Within HSE06, a S–S defect pair (S_O–S_O) in m-HfO₂ (remark: a level of S_O–S_O may be missing; shallow levels aren't counted) is found to have a lowest stable charge of -1 e. An Al–Si defect pair (Al_Zr–Si_Zr) in m-ZrO₂ was studied in HSE06 (remark: shallow levels aren't counted), where its lowest stable charge equals -1 e.